Bi6NbO12 [R-3] was studied in r²SCAN, where its per-atom electron population of the occupied O(2p) states equals 5.0 and its mean energy of the filled oxygen 2p states measured from the Fermi level equals -2.43 eV.
Cs2EuI4 [I4/mmm] was studied in r2SCAN+rVV10 shifted to the HSE06 gap, where its static refractive index n(0) equals 1.71, its clamped-ion dielectric permittivity ε(∞) equals 2.92, its n at 589 nm equals 1.75, its double refraction at long wavelengths equals 0.007, its birefringence (λ = 589 nm) equals 0.016 and its V-number equals 22.
Within r²SCAN, SrLaIn2 [P21/m] is found to have a per-atom electron population of the occupied La(5d) states of 2.0, a mean energy of the filled lanthanum 5d states measured from the Fermi level of -1.42 eV, a per-atom electron population of the occupied La(4f) states of 0.1, a mean energy of the filled lanthanum 4f states measured from the Fermi level of -0.82 eV, a per-atom electron population of the occupied In(5s) states of 1.3 and a mean energy of the filled indium 5s states measured from the Fermi level of -5.19 eV.
Within r2SCAN+rVV10, RbLiPuCl6 [P-31c] is found to have an energy above the ground-state hull of 27 meV/atom, a crystal binding energy relative to isolated atoms of 3.75 eV per atom, a D_calc of 3.30 g/cm3 and a formation enthalpy with spin-orbit coupling of -2.201 eV per atom.